Within HSE06, K₃NaLi₂P₁₈ (P1) is found to have a calculated minimum direct band gap of 2.52 eV, a volumetric mass density of 1.90 g/cc and an energy above the convex hull of competing phases of 29 meV per atom.
Within r2SCAN+rVV10, SnSb₂ (Cmmm) is found to have a volumetric mass density of 7.00 g/cc, an energy above the convex hull of competing phases of 54 meV per atom, a cohesive energy (E_coh) of 2.97 eV atom⁻¹ and a N(EF) of 0.52 per eV per atom.